Simulation summary

interfacial carbon impurity on silicon lattice sites, HfSi2(010) on Si(001), 0.42×10¹⁴/cm² | DFT-r2SCAN (remark: another sort of site lies lower; an idealized interface; this method failed its lab check) | shift of the electron barrier (doped less clean): 0.03 eV
C in place of Ge or Si at the interface of PtSi(110) on Si0.5Ge0.5(111), 0.63×10¹⁴ per cm² | DFT-r2SCAN (remark: another sort of site lies lower; the Fermi level reaches a band edge; an idealized interface; this method failed its lab check) | shift of the electron barrier (doped less clean): -0.01 eV
B in place of Si at the interface of C54-TiSi2(010) on Si(001), 0.67×10¹⁴ per cm² | DFT-r2SCAN (remark: another sort of site lies lower; an idealized interface; this method failed its lab check) | shift of the electron barrier (doped less clean): 0.11 eV
La in place of Ti at the interface of C49-TiSi2(010) on Si(001), 1.69×10¹⁴ per cm² | DFT-r2SCAN (remark: a lone dopant may differ; an idealized interface; this method failed its lab check) | shift of the electron barrier (doped less clean): -0.04 eV